Computed values

Formula & Space group & Case & Theory & Remark & Result & experiment \\
\hline
ZnCrF₆ & R-3, rhombohedral & - & MVS & - & largest local spin magnetic moment μ_spin 2.051 Bohr magnetons & - \\
FeAuF₆ & R-3, rhombohedral & +1.6% biaxial strain in the (10-10) plane & r²SCAN+rVV10 & - & largest local spin magnetic moment μ_spin 4.003 Bohr magnetons; energy difference ΔE with respect to the unstrained lattice 1.443 meV per atom; average in-plane stress (tensile positive) 1.144 GPa & - \\
MnCu₂SnTe₃Se & Cm, monoclinic & - & hybrid DFT (HSE06) & - & largest local spin magnetic moment μ_spin 4.551 Bohr magnetons & - \\
matlockite-type GdOCl & - & - & DFT (PBEsol) & - & largest local spin magnetic moment μ_spin 6.773 Bohr magnetons & - \\
FeTaO₄ & I-4m2, tetragonal & - & r²SCAN0 & - & largest local spin magnetic moment μ_spin 4.250 Bohr magnetons & FeTaO4 (P42/mnm): ordered moment = 2.96 μB (for Fe, 77 K) \\
EuSb₂O₄I & P4/mmm, tetragonal & - & PBEsol+U+SOC & - & largest local spin magnetic moment μ_spin 5.900 Bohr magnetons; maximum absolute local orbital moment 1.288 Bohr magnetons & - \\
Na₂MnGeS₄ & I-4, tetragonal & - & r²SCAN+rVV10 & - & largest local spin magnetic moment μ_spin 4.294 Bohr magnetons & - \\
RbFeSe2 & C2/c & -0.8% biaxial strain in the (010) plane & r²SCAN+rVV10 & - & largest local spin magnetic moment μ_spin 3.471 Bohr magnetons & unstrained RbFeSe2 (C2/c): ordered moment = 2.66 μB (for Fe, moment perpendicular to chain) \\
GdGa₃O₆ & R3, rhombohedral & - & RS-DDH & - & largest local spin magnetic moment μ_spin 6.842 Bohr magnetons & - \\
CaRuO4 & I41/a & +1% biaxial strain in the (001) plane, other dimensions held & vdW-DF-cx & - & largest local spin magnetic moment μ_spin 0.930 Bohr magnetons & - \\
Li₃CoO₄ & Cmmm, orthorhombic & - & AM05+SOC & not the ground state & largest local spin magnetic moment μ_spin 1.121 Bohr magnetons; maximum absolute local orbital moment 0.028 Bohr magnetons & - \\
CaReF6 & R-3 & +2% biaxial strain in the (11-20) plane & PBEsol+SOC & - & largest local spin magnetic moment μ_spin 2.359 Bohr magnetons; maximum absolute local orbital moment 0.157 Bohr magnetons & - \\